Calculated properties

DFT (r2SCAN) run on Cr solute at the (11-23)[1-100] symmetrical tilt grain boundary in hcp Ru, solute swapped for a Ru atom 3.1 Å from the plane of the boundary, one per 0.83 nm² of boundary area (remark: this method missed its lab check) finished: segregation energy relative to a substitutional site in bulk Ru (negative = favorable segregation) = -0.10 eV